crystal & space group & case & theory & remark & result \\
\hline
Lu4Au3Li & P4/mmm & - & PBEsol+SOC & - & D(E) averaged from about 0.2 eV below to about 0.2 eV above E$_F$ 0.512 states/eV per atom \\
PdNiIn2 & P4/mmm & - & PBEsol & - & D(E) averaged from about 0.2 eV below to about 0.2 eV above E$_F$ 0.378 states/eV per atom; mean carrier speed at the Fermi energy 8.173 10⁵ m/s; Voigt–Reuss–Hill shear modulus 39.73 GPa; modulus of elasticity (Hill average) 108.8 GPa; elastic constant C$_{11}$ 165.6 GPa; elastic constant C$_{12}$ 121.8 GPa \\
calcium copper platinum silicide CaCuPtSi$_2$ & I$\bar{4}$m2 & (001)-plane biaxial strain: -1.2% & HSEsol & - & D(E) averaged from about 0.2 eV below to about 0.2 eV above E$_F$ 0.366 states/eV per atom; E$_{strained}$ − E$_{unstrained}$ 2.730 meV/atom; average in-plane stress (σ$_{xx}$ + σ$_{yy}$)/2 (tensile > 0) -2.055 GPa \\
SnGe & P-6m2 & +1.5% uniaxial strain along [0001], other dimensions held & PBEsol & - & D(E) averaged from about 0.2 eV below to about 0.2 eV above E$_F$ 0.063 states/eV per atom; E$_{strained}$ − E$_{unstrained}$ 2.321 meV/atom; longitudinal stress in uniaxial tension (+) or compression (−) 1.683 GPa \\
barium rhodium arsenide BaRh$_2$As$_2$ & I4/mmm & at the lattice parameters of BaRh$_2$P$_2$ & LDA (VWN) & - & D(E) averaged from about 0.2 eV below to about 0.2 eV above E$_F$ 0.555 states/eV per atom \\
barium aluminum oxide Ba$_3$AlO & Pm$\bar{3}$m & - & PBEsol & - & D(E) averaged from about 0.2 eV below to about 0.2 eV above E$_F$ 0.945 states/eV per atom; Voigt–Reuss–Hill shear modulus 18.09 GPa; modulus of elasticity (Hill average) 46.61 GPa; elastic constant C$_{11}$ 59.81 GPa; elastic constant C$_{12}$ 25.22 GPa; elastic constant C$_{44}$ 18.63 GPa \\
VPd3 & Pm-3m & +2.25% uniaxial strain along [111], other dimensions held & r²SCAN+SOC & not the ground state & D(E) averaged from about 0.2 eV below to about 0.2 eV above E$_F$ 1.090 states/eV per atom; largest local magnetic moment (spin contribution) 1.649 μ_B; maximum absolute m$_{orb}$ over all atomic sites 0.025 μ_B \\
intermetallic Hf$_2$PtAl$_3$ & Cmmm & - & TM & - & D(E) averaged from about 0.2 eV below to about 0.2 eV above E$_F$ 0.514 states/eV per atom \\
intermetallic HfPb$_2$ & P4/nmm & at the lattice parameters of HfSb$_2$ & LDA & - & D(E) averaged from about 0.2 eV below to about 0.2 eV above E$_F$ 0.650 states/eV per atom \\
intermetallic V$_3$Ru & Pm$\bar{3}$n & at the lattice parameters of V$_3$Co & PBEsol & doubtful: the average over energy may be far from the value at the Fermi level itself, and can even change the other way & D(E) averaged from about 0.2 eV below to about 0.2 eV above E$_F$ 0.768 states/eV per atom \\
Sc3SiC & Pm-3m & - & BEEF-vdW & - & D(E) averaged from about 0.2 eV below to about 0.2 eV above E$_F$ 0.472 states/eV per atom \\
intermetallic PtRhCuAl$_3$ & Pmm2 & at the lattice parameters of PtAgCuAl$_3$ & vdW-DF-cx & - & D(E) averaged from about 0.2 eV below to about 0.2 eV above E$_F$ 0.483 states/eV per atom \\